bare Cu(111), bis(diethylamino)silane adsorbed on a full inhibitor layer of butanethiol (bound by BuSH → C4H9S* + ½ H2; 6.1 per nm²), less one molecule per cell,, 1.48 nm² cell / r²SCAN+rVV10 / shortest distance from the molecule's H to an inhibitor's H 2.23 Å / height of the precursor's Si above the undisturbed layer's top heavy atom 1.7 Å / net Bader charge of the adsorbed molecule 0.01 e
bare (110) face of tungsten, bis(ethylcyclopentadienyl)ruthenium adsorbed on a full inhibitor layer of butanethiol (bound by BuSH → C4H9S* + ½ H2; 6.1 per nm²), A = 1.48 nm² per cell / r²SCAN+rVV10 / shortest distance from the molecule's H to an inhibitor's H 2.20 Å / height of the precursor's Ru above the undisturbed layer's top heavy atom 4.0 Å / net Bader charge of the adsorbed molecule 0.00 e
bare (0001) face of ruthenium, bis(acetylacetonato)dicarbonylruthenium adsorbed on a full inhibitor layer of acetic acid (bound by AcOH → C2H3O2* + ½ H2; 7.6 per nm²), A = 1.57 nm² per cell / r²SCAN+rVV10 / shortest distance from the molecule's H to an inhibitor's H 2.18 Å / height of the precursor's Ru above the undisturbed layer's top heavy atom 4.5 Å / net Bader charge of the adsorbed molecule -0.01 e
pristine TiN(100), dicarbonyl(cyclopentadienyl)(ethyl)ruthenium adsorbed on a full inhibitor layer of acetylacetone (enol) (bound by Hacac → C5H7O2* + ½ H2; 3.4 per nm²), A = 1.78 nm² per cell / r²SCAN+rVV10 (remark: its electronic state is in doubt) / shortest distance from the molecule's H to an inhibitor's H 2.13 Å / height of the precursor's Ru above the undisturbed layer's top heavy atom 3.3 Å / net Bader charge of the adsorbed molecule -0.02 e